r²SCAN on r²SCAN+rVV10 geometries gives a free-standing (001)-cut slab of Pbca TiO2 (brookite) containing 6 layers of metal atoms (orientation given for a 9.2 × 5.4 × 5.1 Å bulk cell, excess oxygen bound as peroxide, 2 O per 50 Å² cell on each surface) (remark: not checked against measurements; these methods wrongly put other TiO2 phases below rutile) an excess energy over bulk rutile (space group P42/mnm) and isolated O2 at 0 K of 357.7 meV per cation and an E_rel of the parent bulk (ref. bulk rutile, P42/mnm) of -28.7 meV per cation.